Simulation summary

Sr₂SnS₄ (010)/hexagonal CdS (11-20) interface by r2SCAN+rVV10 with HSE06 band edges → barrier height for holes going from Sr₂SnS₄ to CdS -0.188 eV, barrier height for electrons going from CdS to Sr₂SnS₄ 1.21 eV
KMgF₃ (100) grown on RbHoSe₂ (11-20) by r2SCAN+rVV10 → work of separation 0.566 J m⁻², closest atomic contact across the interface 2.18 Å, interface dipole -0.801 eV
Pd (100) on MgO (100) by r2SCAN+rVV10 with HSE06 band edges (remark: this method failed a lab check: a barrier's change between two metals on one substrate) → electron barrier height 3.92 eV, hole barrier height 2.78 eV
interface of β-(InₓGa₁₋ₓ)₂O₃ (x = 0.125) with β-(AlₓGa₁₋ₓ)₂O₃ (x = 0.75), strained to β-Al₀.₂₅Ga₁.₇₅O₃ (010) by a dielectric-dependent hybrid + SOC (remark: this method failed a lab check: barrier for holes) → barrier height for holes going from β-In₀.₂₅Ga₁.₇₅O₃ to β-Al₁.₅Ga₀.₅O₃ 0.104 eV
In0.5625Al0.125Ga0.3125As/In0.4375Al0.5625As0.875Sb0.125 on InP(001) by HSE06 + SOC → barrier height for electrons going from In₀.₅₆₂₅Al₀.₁₂₅Ga₀.₃₁₂₅As to In₀.₄₃₇₅Al₀.₅₆₂₅As₀.₈₇₅Sb₀.₁₂₅ 0.511 eV, barrier height for holes going from In₀.₅₆₂₅Al₀.₁₂₅Ga₀.₃₁₂₅As to In₀.₄₃₇₅Al₀.₅₆₂₅As₀.₈₇₅Sb₀.₁₂₅ 0.0462 eV, theoretical bandgap of In₀.₅₆₂₅Al₀.₁₂₅Ga₀.₃₁₂₅As 0.771 eV, theoretical bandgap of In₀.₄₃₇₅Al₀.₅₆₂₅As₀.₈₇₅Sb₀.₁₂₅ 1.33 eV
AuPt deposited on a-HfO₂ by r2SCAN (remark: a learned potential made the glass) → separated-electrode WF 5.29 eV, unrelaxed work of separation 1.14 J m⁻²
VN (100) grown on Pt₂B (10-10) by r2SCAN+rVV10 → work of separation 2.25 J m⁻², closest atomic contact across the interface 1.49 Å, contact potential difference (CPD) -1.85 eV
CaRu deposited on a-Al₂O₃ by r2SCAN (remark: a learned potential made the glass) → separated-electrode WF 2.71 eV, unrelaxed work of separation 2.08 J m⁻²
Er2OsIr (space group P4/mmm), (113) surface by r2SCAN → workfunction 3.39 eV
monolayer PtTe2 on NiAl(110) by r2SCAN+rVV10 → unrelaxed work of separation W_sep 1.08 J m⁻², monolayer–substrate separation 2.55 Å, work function Φ of the contact 4.91 eV, vacuum-level shift ΔE_vac upon sheet adsorption -0.308 eV
Ca3MgHf2Zr2O12 (space group P42/n) by r2SCAN → formation enthalpy -3.54 eV/atom
Nd (0001) grown on CaF₂ (111) by r2SCAN+rVV10 → closest atomic contact across the interface 2.50 Å, interface dipole 1.37 eV
Ag (110) grown on CsCl (110) by r2SCAN+rVV10 (remark: this method failed a lab check: work of separation) → work of separation 0.535 J m⁻²
NiSi (011) grown on MoP₂ (010) by r2SCAN+rVV10 → work of separation 2.85 J m⁻², closest atomic contact across the interface 2.19 Å, contact potential difference (CPD) -0.0581 eV
ZrAl₃ (101) on BeS (110) by r2SCAN+rVV10 with HSE06 band edges (remark: this method failed a lab check: a barrier's change between two metals on one substrate) → electron barrier height 1.49 eV, hole barrier height 2.59 eV
RuO₂ (100) on BaF₂ (111), fit 3 by r2SCAN+rVV10 with HSE06 band edges (remark: this method failed a lab check: a barrier's change between two metals on one substrate) → electron barrier height 3.77 eV, hole barrier height 5.07 eV
polar orthorhombic ZrO₂ (100) grown on PbTe (100) by r2SCAN+rVV10 → work of separation 0.414 J m⁻², closest atomic contact across the interface 2.62 Å, interface dipole 0.336 eV
fcc Co (110) grown on cubic C (110), fit 3 by r2SCAN+rVV10 → closest atomic contact across the interface 2.06 Å
Ir₂P (111) grown on trigonal La₂O₃ (0001) by r2SCAN+rVV10 → closest atomic contact across the interface 2.13 Å, interface dipole 1.94 eV
CdCl₂ (0001) grown on SmSI (0001) by r2SCAN+rVV10 → work of separation 0.151 J m⁻², closest atomic contact across the interface 3.63 Å, interface dipole -0.0162 eV
PdCoO₂ (0001) grown on AlN (11-20) by r2SCAN+rVV10 → closest atomic contact across the interface 2.08 Å, interface dipole -0.247 eV
I41/amd Mo2N(100) on F-43m ZnS(110) by r2SCAN+rVV10 (remark: this method failed a lab check: work of separation) → work of separation 1.35 J m⁻²
R-3m PdCoO2(01-12) on Fd-3m ZnFe2O4(110) by r2SCAN+rVV10 (remark: this method failed a lab check: work of separation) → work of separation 1.40 J m⁻²
Sc₅Si₃ (10-10) grown on SrSnO₃ (001) by r2SCAN+rVV10 (remark: this method failed a lab check: work of separation) → work of separation 4.26 J m⁻²
P-3m1 MgI2(0001) on R-3m Bi2Se3(0001) by r2SCAN+rVV10 with HSE06 band edges → barrier height for holes going from MgI₂ to Bi₂Se₃ -0.937 eV, barrier height for electrons going from Bi₂Se₃ to MgI₂ 2.98 eV
TiN (100)/ML InSe by r2SCAN+rVV10 with HSE06 band edges (remark: this method failed a lab check: a barrier's change between two contacts, against spectra) → electron barrier height -0.126 eV, hole barrier height 2.54 eV
ZrS₂ (0001)/BiOF (001) interface by r2SCAN+rVV10 with HSE06 band edges → barrier height for holes going from ZrS₂ to BiOF 0.686 eV, barrier height for electrons going from BiOF to ZrS₂ -1.85 eV
Pnma SrZrO3(010) on Pnma SrSnO3(010) by r2SCAN+rVV10 with HSE06 band edges → barrier height for holes going from SrZrO₃ to SrSnO₃ 0.0116 eV, barrier height for electrons going from SrSnO₃ to SrZrO₃ 1.74 eV
KInO2 (space group R-3m) by HSE06 → theoretical E_gap 3.81 eV
V (110) grown on AlN (11-20), fit 2 by r2SCAN+rVV10 (remark: this method failed a lab check: work of separation) → work of separation 3.00 J m⁻²
Sr contact to Si (110) by r2SCAN with HSE06 band edges → electron barrier height 0.377 eV, hole barrier height 0.742 eV
Fm-3m Pt(111) on P63/mmc BN(0001) by r2SCAN+rVV10 (remark: this method failed a lab check: work of separation) → work of separation 0.588 J m⁻²